Computed values

Calculations on subsurface boron occupying an interstitial position in Si-terminated NbSi₂(101̄2) (areal boron concentration 1.0 nm⁻², lowest-energy configuration with the atom in the first 2.15 Å below the surface) with rev-vdW-DF2 (remark: this method missed its lab check on pure metals) yield an absorption energy of B relative to BH₃(g) − 3/2 H₂(g) (negative = exothermic) of -0.97 eV and a ΔE vs. B(ads) of 0.21 eV.
Calculations on an extra Rh atom in amorphous SrTiO3 (charge +1, mean over cells) with r2SCAN+rVV10 on r2SCAN geometries (remark: not checked against measurements; a learned potential made the glass) yield a migration energy barrier to a distance of 10 Å, referenced to the lowest site of 2.56 eV.
Calculations on a surface Ru atom (bonded to 9 Ru, and to 2 C and Co of the adsorbate; 1.0 Å below the adsorbate-free surface's top heavy atom) beside reacted dicobalt hexacarbonyl tert-butylacetylene (split into C12H9Co2O6 (on O and Ru) and H (on Ru)) on Ru(0001), with a quarter layer of O in hcp hollows (2×2) (coverage 0.57 per nm²) with RPBE ΔSCF on r2SCAN+rVV10 geometries (remark: its lab check passed, but had no case like this; other products may be lower) yield a Ru 3d5/2 core-level binding energy (CLBE, Fermi-level reference, aligned to one measured peak) of 280.00 eV and a Ru 3d5/2 relative binding energy (substrate line set to zero) of 0.00 eV.
With rev-vdW-DF2, we obtain for adsorbed Ir(CH₂CHCH₂)(CO)₃ on Ir(211) with preadsorbed H at 5.5 atoms/nm² (A = 1.82 nm²) (remark: an adsorbed state may be short-lived; it may split as it lands) a net QTAIM charge on the adsorbate of -0.29 e and a work function shift upon adsorption of -0.17 eV.
With rev-vdW-DF2//r2SCAN+rVV10, we obtain for the reaction O-InMe(dmp)* + H2O → O-In(OH)(dmp)* + CH4 (co-reactant's ligand exchange; following O-H* + InMe2(dmp) → O-InMe(dmp)* + CH4; the grafted In is bonded to one O of the surface; dmp = 3-dimethylaminopropyl) on (101) surface of α-cristobalite SiO₂ with 4.9 Q³ silanols per nm² (simulation cell of area 1.63 nm²) (remark: not checked against measurements) a ΔE_ads of the pre-reaction complex (negative when bound) of -0.66 eV, a reaction energy after byproduct desorption, relative to the separated reactants of -0.69 eV, an energy of reaction ΔEr at the most favourable site studied (reactants and products both separated) of -0.89 eV, an energy change on going from infinitely separated reactants to surface-bound products, before any desorb of -0.86 eV and an E_des of the gas-phase product of 0.17 eV.
Calculations on potassium diffusing by the vacancy mechanism in cubic Al [Fm3̄m] (on the Al sublattice, in a pair with one Al vacancy) with r²SCAN (remark: this method missed its lab check on differences between solutes) yield an intrinsic diffusion activation energy (equilibrium vacancies) of 0.87 eV and an Ea for diffusion at constant cv of 0.13 eV.
Calculations on Au 5-atom cluster supported on TiN(111) with a complete F layer occupying the next layer of N sites (lowest-energy structure found, unreacted with the surface) with RPBE (remark: the same calculation in r2SCAN+rVV10 missed its lab check; the intact adatom is only metastable; a larger cell may hold a lower, longer shape; the program warned about an electronic state; a cluster changed between flat and heaped in this method; the heaped form may be barely stable, or a saddle; an idealized termination) yield a cluster binding energy per atom vs. separated adatoms on the surface (positive = bound) of 1.40 eV.
With HSE06 on r2SCAN geometries, we obtain for an In atom (bonded to 6 O; 2.62 Å from the defect) at an O vacancy holding two H (charge +2; as one H on metal and a hydroxyl; the missing O was bonded to 3 In; nearest metals In at 2.0 Å, In at 2.1 Å, In at 2.3 Å, Zn at 3.4 Å and In at 3.6 Å) in amorphous In-Zn oxide (In:Zn = 5:1) (remark: such values missed their lab check, which had only other elements; a learned potential made the glass) a ¹¹⁵In NQCC (C_Q) of -267 MHz.
With HSE06, we obtain for the (F_O + Y_Hf) complex in monoclinic HfO₂ (most favourable atomic arrangement for each defect charge) (remark: the supercell may bias an open shell's anisotropy; not checked against measurements) a lowest principal value of the elastic dipole tensor for q = +1, EF = E_VBM (positive = expansive) of 6.4 eV, an intermediate principal double-force moment of the defect (elastic dipole, positive = expansive), charge +1, Fermi level at the top of the valence band of 10.3 eV and a maximum eigenvalue of the elastic dipole tensor Pij for q = +1 and EF = E_VBM (positive = expansive) of 10.6 eV.
With LAK with a full core hole on r2SCAN geometries, we obtain for an O atom (neighbours Zn at 1.93 Å (which has 4 O), Zn at 1.97 Å (4 O), Zn at 1.97 Å (4 O), In at 2.20 Å (5 O); 2.74 Å from the defect) at an O vacancy (charge 0; the missing O was bonded to 2 In and 2 Zn; nearest metals Zn at 1.7 Å, In at 2.1 Å, In at 2.1 Å, Zn at 2.7 Å and Zn at 3.3 Å) in amorphous In-Zn-O with In:Zn = 1:2 (1 eV broadening, energies calibrated against the measured ZnO peak) (remark: such values missed their lab check; a learned potential made the glass; it may ionize in a larger cell) an oxygen K-edge photoabsorption onset (defined by σ reaching 0.25 Mb) of 531.61 eV, a spectral centroid Ec of the oxygen K-edge absorption in the range 528 to 548 eV of 538.63 eV, an O K-edge XANES peak energy (peak 1 of 3) of 536.0 eV, an O K-edge photoabsorption peak location (no. 2 of 3) of 544.2 eV and an energy of the 3rd of 3 absorption maxima at the oxygen K edge of 546.8 eV.
Calculations on a freestanding 3.11 nm thick membrane with (110) surface orientation, made of tetragonal CuAl₂ [I4/mcm] ([11̄1̄] transport at 300 K, 29-atomic-layer slab with two Al-terminated surfaces, each cleaved 1.35 Å above the underlying Al layer, top side carrying an ordered O adlayer of 4.9 × 10¹⁴ atoms/cm²) with PBEsol on rescaled r2SCAN geometries (remark: not checked against measurements) yield a width-normalised ballistic conductance for a chemical potential shift of -0.2 eV of 25.1 G₀/nm, a width-normalised ballistic conductance for a chemical potential shift of -0.1 eV of 26.1 G₀/nm, a width-normalised ballistic conductance for a chemical potential shift of +0.1 eV of 24.9 G₀/nm and a width-normalised ballistic conductance for a chemical potential shift of +0.2 eV of 25.0 G₀/nm.
With DLPNO-CCSD(T)/CBS//B3LYP-D4 plus ωB97M-V/SMD solvation with no outer waters, we obtain for the uptake of one C₂H₅NO₂ by aqueous [WO₃(OH)]⁻ to form [WO₂(C₂H₄NO₂)(OH)₂]⁻ (ligand, in any protonation state: acetohydroxamate) (remark: not checked against measurements, and ωB97M-V/SMD's mean absolute error on binding constants is 9.3 log units) a base-10 logarithm of the equilibrium constant at 25 °C of 3.0.